Calculations on SrZnAsF [P4/nmm] with TASK yield a theoretical difference between the minimum direct gap and the fundamental gap with the TASK functional of 0.00 eV.
Calculations on claudetite I (As2O3) with TASK yield a theoretical difference between the minimum direct gap and the fundamental gap with the TASK functional of 0.16 eV.
With TASK, we obtain for ordered Mg0.6Hg0.4Se [I-4m2] a theoretical difference between the minimum direct gap and the fundamental gap with the TASK functional of 0.00 eV.
With TASK, we obtain for cubic spinel CdIn2O4 a theoretical difference between the minimum direct gap and the fundamental gap with the TASK functional of 0.08 eV.